## one Ga-for-Si substitution 4.1 Å deep in NbSi₂(101̄2) with Si termination
rev-vdW-DF2 results
height of Ga above the clean surface's top atoms: -4.10 Å
displacement of Ga from the lattice site: 0.05 Å
distance from Ga to the nearest Si: 2.58 Å
distance from Ga to the nearest Nb: 2.65 Å
Bader charge of Ga: -0.15 e
largest displacement of a host atom: 0.09 Å

## single Ga_Si defect 0.5 Å beneath the Si-terminated t-WSi₂(112) surface
rev-vdW-DF2 results
height of Ga above the clean surface's top atoms: -0.26 Å
displacement of Ga from the lattice site: 0.27 Å
distance from Ga to the nearest Si: 2.51 Å
distance from Ga to the nearest W: 2.67 Å
Bader charge of Ga: 0.05 e
largest displacement of a host atom: 0.21 Å

## W(110) with one top-layer W atom replaced by Ga
rev-vdW-DF2 results
height of Ga above the clean surface's top atoms: 0.37 Å
displacement of Ga from the lattice site: 0.37 Å
distance from Ga to the nearest W: 2.80 Å
Bader charge of Ga: -0.14 e
largest displacement of a host atom: 0.04 Å

## one Ga-for-Si substitution 4.2 Å deep in TaSi₂(101̄2) with Si termination
rev-vdW-DF2 results
height of Ga above the clean surface's top atoms: -4.12 Å
displacement of Ga from the lattice site: 0.05 Å
distance from Ga to the nearest Si: 2.57 Å
distance from Ga to the nearest Ta: 2.64 Å
Bader charge of Ga: -0.17 e
largest displacement of a host atom: 0.09 Å